According to PBE+D3(BJ), an ultrathin sheet of NbWS4 in Cm (2-layer) has a cleavage energy of 0.62 J m-2.